Simulation summary

Cd3ZnSSe3 (space group Amm2), neutral Se vacancy (next to 2 Cd and 2 Zn), 32-atom cell, from the pure elements by GGA-PBEsol -> E_f 3.08 eV
PuIn (space group P4/mmm), (110) surface, 13.2 Å film by LDA -> total magnetic moment per atom 2.77 μ_B/atom
Ti6BP2(10-10) (space group P-62m), 11.3 Å film by GGA-PBEsol -> density of electronic states g(E) within roughly 0.2 eV on either side of the Fermi level 1.032 states/eV per atom
LaNi2Ga(10-10) (space group P6_3/mmc), 10.8 Å film by HSE06 (remark: doubtful) -> density of electronic states g(E) within roughly 0.2 eV on either side of the Fermi level 0.520 states/eV per atom
Ni6PtGe4 (space group P3m1), Sb at the Ge position (site 1 of 4), 1 in 12 by r2SCAN+rVV10 -> density of electronic states g(E) within roughly 0.4 eV on either side of the Fermi level 0.460 states/eV per atom
Zr2CSi (space group Pmn2_1) by TM (remark: doubtful: it includes the strain energy of another functional's geometry) -> formation energy -0.60 eV per atom
HfTiMoNi (space group P4mm), neutral Ti vacancy, 32-atom cell, from the pure elements by PET-OMat-S (machine-learned potential) -> E_f 3.30 eV
Fe7Al2 (space group P-3m1), neutral Fe vacancy (next to 4 Al and 10 Fe), 36-atom cell by HISS -> density of electronic states g(E) within roughly 0.4 eV on either side of the Fermi level 0.274 states/eV per atom, spin polarisation of the electronic states near the Fermi level -12.61 %, total magnetic moment per cell 72.77 μ_B, maximum local spin moment 3.053 μ_B
2H-niobium diselenide, S at the Se position, 1 in 16 by r2SCAN+D3(BJ) (remark: doubtful: the cells may differ in a second way, such as a distortion that only some of them made, so their differences needn't come from the stated change) -> density of electronic states g(E) within roughly 0.4 eV on either side of the Fermi level 0.632 states/eV per atom
FePt4 (space group I4/m) by HSE12s -> theoretical band-gap energy 0.00 eV
BaSn2O3 (space group Imma) by SevenNet-0+D3(BJ) (machine-learned potential) (remark: doubtful: it relaxed to a cell whose proportions differ from the given one's by over 8%) -> volume 22.7 Å³/atom
titanium orthosilicate (TiSiO4) (space group P-42_1m), (001) surface plane, 11.4 Å film by HSE06 -> theoretical band-gap energy 3.41 eV